* Zr3PtPd2Zn3 (P-62m): PBEsol+DMFT largest lasting moment of a d shell in the paramagnet 0.023 μB, largest instantaneous moment of a d shell 0.785 μB, mass enhancement of the quasiparticles 1.002
* MnCo2 (Cmcm), (010) face, t_film = 6.3 Å: PBEsol+DMFT largest lasting moment of a d shell in the paramagnet 1.457 μB, largest instantaneous moment of a d shell 2.522 μB, mass enhancement of the quasiparticles 2.199
* Y2MnS4 (I4_1/amd), In_Y, 1-in-8 replacement: PBEsol+DMFT largest lasting moment of a d shell in the paramagnet 4.785 μB, largest instantaneous moment of a d shell 4.808 μB
* HfV2MoO6 (R3): PBEsol+DMFT largest lasting moment of a d shell in the paramagnet 2.493 μB, largest instantaneous moment of a d shell 2.708 μB